DFT results

a-In–Ga–Zn–O with cation ratio In:Ga:Zn = 1:4:1, O atom (bonded to 1 In, 1 Ga and 2 Zn at 1.84 to 2.17 Å), non-defective cell, melt-quench realization 1 by LAK on r²SCAN geometries (remark: such values missed their lab check; a learned potential made the glass) -> quadrupole coupling C_Q of ¹⁷O -3.05 MHz
a-InGaZnO₄ (low density, 5.24 g/cc), O atom (bonded to 2 In and 1 Ga; 2.70 Å from the defect) at an O vacancy holding two H (charge 0; as two H on metals; the missing O was bonded to 2 Ga and 1 Zn; nearest metals Ga at 1.9 Å, Zn at 2.1 Å, Ga at 2.2 Å, In at 3.4 Å and Ga at 3.7 Å) by LAK on r²SCAN geometries (remark: such values missed their lab check; a learned potential made the glass) -> quadrupole coupling C_Q of ¹⁷O 5.28 MHz
amorphous form of Ga₂O₃, O atom (bonded to 3 Ga; 3.89 Å from the defect) at interstitial H (charge +1; as a hydroxyl; nearest metals Ga at 2.3 Å, Ga at 2.4 Å, Ga at 2.4 Å, Ga at 2.8 Å and Ga at 3.0 Å) by LAK on r²SCAN geometries (remark: such values missed their lab check; a learned potential made the glass) -> quadrupole coupling C_Q of ¹⁷O 4.62 MHz
amorphous In-Ga-Zn oxide (In:Ga:Zn = 3:1:2), O atom (bonded to 3 In at 2.03 to 2.08 Å), defect-free, quenched sample 3 by r²SCAN with semicore states (remark: such values missed their lab check; a learned potential made the glass) -> quadrupole coupling C_Q of ¹⁷O 4.84 MHz
a-In–Ga–Zn–O with cation ratio In:Ga:Zn = 4:2:3, O atom (bonded to 1 In, 1 Ga and 2 Zn at 1.85 to 2.24 Å), non-defective cell, melt-quench realization 5 by HSE06 on r²SCAN geometries (remark: such values missed their lab check; a learned potential made the glass) -> quadrupole coupling C_Q of ¹⁷O -2.52 MHz
a-In–Ga–Zn–O with cation ratio In:Ga:Zn = 5:1:3, O atom (bonded to 3 In and 1 Zn; 3.32 Å from the defect) at an O vacancy (charge +2; the missing O was bonded to 3 In; nearest metals In at 2.1 Å, In at 2.4 Å, In at 2.5 Å, Ga at 3.1 Å and Zn at 3.5 Å) by r²SCAN (remark: such values missed their lab check; a learned potential made the glass; the sign means little, as η is near 1) -> quadrupole coupling C_Q of ¹⁷O -1.28 MHz, field-gradient asymmetry η 0.90
amorphous form of In₂O₃, O atom (bonded to 3 In; to 4 In without the defect; 3.74 Å from the defect) at interstitial H (charge -1; as a hydroxyl; nearest metals In at 2.6 Å, In at 2.7 Å, In at 2.8 Å, In at 2.9 Å and In at 2.9 Å) by LAK on r²SCAN geometries (remark: such values missed their lab check; a learned potential made the glass; it may ionize in a larger cell; metals trap two of the electrons, and in HSE06 such forms are almost never as stable as charge +1; includes a lasting rearrangement of the glass) -> quadrupole coupling C_Q of ¹⁷O 2.40 MHz
a-In–Ga–Zn–O with cation ratio In:Ga:Zn = 2:1:1, O atom (bonded to 2 In and 1 Ga at 1.83 to 2.21 Å), non-defective cell, melt-quench realization 5 by r²SCAN with semicore states (remark: such values missed their lab check; a learned potential made the glass) -> quadrupole coupling C_Q of ¹⁷O 5.10 MHz
amorphous In-Ga mixed oxide with a molar In-to-Ga ratio of 1:1, O atom (bonded to 1 In and 3 Ga at 1.88 to 2.15 Å), non-defective cell, melt-quench realization 1 by r²SCAN with semicore states (remark: such values missed their lab check; a learned potential made the glass) -> quadrupole coupling C_Q of ¹⁷O -2.57 MHz
a-In–Ga–Zn–O with cation ratio In:Ga:Zn = 1:1:4, O atom (bonded to 1 Ga and 3 Zn at 1.92 to 2.24 Å), non-defective cell, melt-quench realization 1 by HSE06 on r²SCAN geometries (remark: such values missed their lab check; a learned potential made the glass) -> quadrupole coupling C_Q of ¹⁷O 1.72 MHz
a-In–Ga–Zn–O with cation ratio In:Ga:Zn = 1:1:2, O atom (bonded to 2 Ga and 1 Zn; 3.56 Å from the defect) at interstitial H (charge -1; as a hydroxyl; nearest metals Zn at 2.4 Å, Ga at 2.6 Å, Ga at 2.7 Å, Zn at 3.0 Å and Ga at 3.0 Å) by r²SCAN (remark: such values missed their lab check; a learned potential made the glass; metals trap two of the electrons, and in HSE06 such forms are almost never as stable as charge +1) -> quadrupole coupling C_Q of ¹⁷O 5.39 MHz, field-gradient asymmetry η 0.15
a-In–Ga–Zn–O with cation ratio In:Ga:Zn = 2:1:2, O atom (bonded to 2 Ga and 1 Zn; 2.95 Å from the defect) at an O vacancy (charge +2; the missing O was bonded to 2 In and 1 Zn; nearest metals In at 2.3 Å, In at 2.4 Å, Zn at 2.8 Å, In at 2.8 Å and In at 3.1 Å) by LAK on r²SCAN geometries (remark: such values missed their lab check; a learned potential made the glass) -> quadrupole coupling C_Q of ¹⁷O 3.07 MHz
amorphous In-Ga-Zn oxide (In:Ga:Zn = 1:3:2), O atom (bonded to 2 In and 2 Ga; 2.73 Å from the defect) at interstitial H (charge +1; as a hydroxyl; nearest metals Ga at 2.4 Å, Zn at 2.6 Å, In at 2.6 Å, Ga at 2.7 Å and Zn at 2.9 Å) by LAK on r²SCAN geometries (remark: such values missed their lab check; a learned potential made the glass) -> quadrupole coupling C_Q of ¹⁷O 3.90 MHz
amorphous In-Zn mixed oxide with a molar In-to-Zn ratio of 1:3, O atom (bonded to 1 In and 3 Zn at 1.88 to 2.19 Å), non-defective cell, melt-quench realization 4 by LAK on r²SCAN geometries (remark: such values missed their lab check; a learned potential made the glass) -> quadrupole coupling C_Q of ¹⁷O 2.78 MHz
amorphous Ga-Zn mixed oxide with a molar Ga-to-Zn ratio of 2:1, O atom (bonded to 2 Ga and 1 Zn; 2.84 Å from the defect) at an O vacancy holding one H (charge +1; as H on metal; the missing O was bonded to 3 Ga; nearest metals Ga at 1.8 Å, Ga at 2.0 Å, Ga at 2.3 Å, Zn at 3.2 Å and Ga at 3.3 Å) by LAK on r²SCAN geometries (remark: such values missed their lab check; a learned potential made the glass) -> quadrupole coupling C_Q of ¹⁷O 3.97 MHz
amorphous In-Ga-Zn oxide (In:Ga:Zn = 2:2:1), O atom (bonded to 2 Ga and 1 Zn; 3.85 Å from the defect) at interstitial H (charge -1; as H on metal; nearest metals In at 1.9 Å, In at 2.0 Å, Ga at 2.6 Å, Ga at 3.1 Å and In at 3.1 Å) by r²SCAN (remark: such values missed their lab check; a learned potential made the glass; usually not the lowest form at this charge) -> quadrupole coupling C_Q of ¹⁷O 5.59 MHz, field-gradient asymmetry η 0.54
amorphous In-Ga-Zn oxide (In:Ga:Zn = 3:1:1), O atom (neighbours In at 2.09 Å (which has 5 O), In at 2.17 Å (5 O), In at 2.19 Å (5 O); 2.44 Å from the defect) at an O vacancy (charge +2; the missing O was bonded to 4 In; nearest metals In at 2.3 Å, In at 2.4 Å, In at 2.5 Å, In at 2.6 Å and In at 3.6 Å) by r²SCAN (remark: such values missed their lab check; a learned potential made the glass) -> quadrupole coupling C_Q of ¹⁷O 6.85 MHz, field-gradient asymmetry η 0.11
amorphous In-Ga-Zn oxide (In:Ga:Zn = 5:1:6), O atom (bonded to 1 In and 3 Zn; 3.43 Å from the defect) at interstitial H (charge +1; as a hydroxyl; nearest metals Zn at 2.4 Å, Zn at 2.5 Å, In at 2.5 Å, Zn at 2.5 Å and Ga at 2.6 Å) by r²SCAN (remark: such values missed their lab check; a learned potential made the glass) -> quadrupole coupling C_Q of ¹⁷O 1.79 MHz, field-gradient asymmetry η 0.88